| formula | space group | method | lowest zone-center optical phonon frequency (negative if imaginary) [cm^-1] |
|---|---|---|---|
| Ac₂SiBr₂ | P3̄m1, #164 | rVV10 | 56.05 |
| Pd-Cu-Sn compound PdCuSn | I4/mmm, #139 | DFT (PBEsol) | 79.70 |
| CaGe2P2 | R-3m | rVV10 | 73.36 |
| Hf-Fe-Cu compound Hf₃Fe₂Cu | P4/mmm, #123 | DFT (PBEsol) | 57.72 |